First-principles data

We ran r2SCAN+rVV10 with independent particles and HSE06's gap, at 589 nm on hexagonal AlInSeS₂ (space group P6₁, No. 169) and found that its birefringence at 589 nm, if that lies below the direct gap is 0.006 and its refractive index at 589 nm, if that lies below the direct gap is 2.53.